Computed values

compound; system; method; remark; G(INT4, adduct) − G(separated reactants) at 25 °C [kJ/mol]; ΔG for forming the fifth intermediate, an adduct, from the separate reactants at 25 °C [kJ/mol]
water attack on the SiN_x model cluster Si(NHSiH₃)(NH₂)₂-NHSiH₃ in the aqueous phase with rupture of the Si–N bond; neat H₂O, associative path, 3 added explicit H₂O; ωB97M-V/SMD//B3LYP-D4; this method missed its lab check; 13.2; 18.1